At the harmonic transition-state theory on optB88-vdW//rev-vdW-DF2 level, the reaction Ru(acac)3* + O* → Ru(acac)2* + CH3C(O)2CHC(CH3)O* on Ru(10-15) (acac: acetylacetonate) (remark: the same calculation in rev-vdW-DF2 missed its lab check on barriers; the saddle is only one stage's, and another may be higher; the barrier may be far too high, as the path may not begin at the reactant's lowest pose; DFT didn't follow the whole path) shows a log10 k_fwd (s⁻¹ per site, unit coverages) at 200 °C of -9.5, a log10 k_fwd (s⁻¹ per site, unit coverages) at 300 °C of -5.7, a log10 k_fwd (s⁻¹ per site, unit coverages) at 400 °C of -3.1 and a log10 of the reverse rate coefficient in s⁻¹ per surface site at 300 °C, for unit coverages of the reacting species of -9.4. At the harmonic transition-state theory on optB88-vdW//rev-vdW-DF2 level, CHCHCHCHCH(a) → CHCHCCHCH(a) + H(a) on the Mo(110) facet (remark: the same calculation in rev-vdW-DF2 missed its lab check on barriers) shows a log10 of the forward rate constant in s⁻¹ at 200 °C of 9.9, a log10 of the forward rate constant in s⁻¹ at 300 °C of 10.5, a log10 of the forward rate constant in s⁻¹ at 400 °C of 11.0 and a log10 of the reverse rate coefficient in s⁻¹ per surface site at 300 °C, for unit coverages of the reacting species of 5.3.